{"formula": "alpha-quartz SiO2", "sg": "P3_221, #154", "case": "(0001) surface plane, 7.3 Å thick film", "xc": "GGA-PBEsol", "electron affinity [eV]": 5.1, "measured": "SiO2 (amorphous): electron affinity 0.9 eV (300 K, approximate)"}
{"formula": "GaS", "sg": "R-3m, #166", "case": "neutral sulfur vacancy (V_S), 52-atom supercell at +2.4% equibiaxial strain parallel to (0001), S-rich growth conditions", "xc": "r2SCAN+D4", "remark": "doubtful: it includes the strain energy of another functional's geometry", "formation energy [eV]": 3.7}
{"formula": "NiAs-type CrSb", "sg": "P6_3/mmc, #194", "case": "(11-20) surface plane, 7.9 Å thick film", "xc": "GGA-PBE", "magnetic moment [μB per atom]": 1.5}
{"formula": "B6N3As2P", "sg": "P31m, #157", "case": "(10-10) surface plane, 13.4 Å thick film", "xc": "GGA-PBE", "ionization energy [eV]": 4.2}
{"formula": "ordered Ge1.5Sn1.5P4", "sg": "P-6, #174", "xc": "PET-MAD-S 1.6 (machine-learned potential)", "bulk modulus [GPa]": 38}
{"formula": "Au2AgSn", "sg": "P-6m2, #187", "case": "(11-20) surface plane, 8.4 Å thick film", "xc": "GGA-PBEsol", "work function [eV]": 4.3}
{"formula": "HSnPO3", "sg": "Cc", "case": "sheet, 1 layer", "xc": "r2SCAN+rVV10", "electron affinity [eV]": 1.9}
{"formula": "ordered WS0.5Se1.5", "sg": "C2/m, #12", "case": "isolated sheet, layer number N = 1", "xc": "HSE06@PBE", "remark": "doubtful", "electron affinity [eV]": 3.1}